Simulation summary

When Sc2NiZnC [P4/mmm] is calculated with r²SCAN, the volume is 15 Å³/atom.

We ran r2SCAN+rVV10 on monoclinic Tl2Sm2NpS6 [C2/m, monoclinic] (remark: 4f levels left out) and found that its energy above hull is 44 meV/atom, its density is 5.98 g/cm³, its net moment without 4f moments is 0.00 μB per formula unit and its formation energy with spin-orbit coupling is -1.689 eV/atom.